elemental silicon, Se–Se complex (Se_Si–Se_Si), charge +1, spin 1/2, about D3d symmetry, nucleus: Se with 3 Si at 2.40 Å, part of the defect, 2.4 Å from the atom with the most spin, mean of 2 alike; DFT-HSE06 (remark: probably depends on the cell's size; sensitive to the k-mesh; the isotropic part lacks core polarization; in a test radical the isotropic part was over 25% off the all-electron value); principal ⁷⁷Se hyperfine coupling constant (smallest in magnitude) 602 MHz; intermediate-magnitude principal value of the ⁷⁷Se hyperfine tensor 602 MHz; ⁷⁷Se A-tensor principal component of greatest magnitude 619 MHz